Computed values

We ran MS0 on BaAl2As2 (R-3m) (remark: doubtful: it includes the strain energy of another functional's geometry) and found that its ΔEf is -0.78 eV/atom.
When TlMgGaI2Br4 (C2) is calculated with r²SCAN, the ΔEf is -1.16 eV/atom.
We ran PET-OMAD-S (machine-learned potential) on Ag2AlBSe4 (I-4) and found that its ΔEf is -0.31 eV/atom.
We ran GGA-PBEsol on IrCu3 (I4/mmm) and found that its ΔEf is 0.16 eV/atom.
We ran r²SCAN on Au8SeF6 (R-3) and found that its ΔEf is -0.52 eV/atom.
When CaAu2In (Fm-3m) is calculated with r²SCAN-L, the ΔEf is -0.61 eV/atom.
When Y2Rh3Zn (R-3m) is calculated with HSE (remark: doubtful: it includes the strain energy of another functional's geometry), the ΔEf is -0.88 eV/atom.
We ran LDA on MnCo5P (P4/mmm) (remark: doubtful: it includes the strain energy of another functional's geometry) and found that its ΔEf is -0.25 eV/atom.
When ordered Mg0.25Zn0.25Cd0.5Te0.25Se0.75 (Cm) is calculated with GGA-PBEsol, the ΔEf is -0.65 eV/atom.
We ran r²SCAN+rVV10 on Zr2TiRh (P4/mmm) and found that its ΔEf is -0.41 eV/atom.
We ran PET-MAD-S 1.6 (machine-learned potential) on MgScPdIn (F-43m) and found that its ΔEf is -0.60 eV/atom.
When RhIn2 (Fm-3m) is calculated with rSCAN, the ΔEf is -0.40 eV/atom.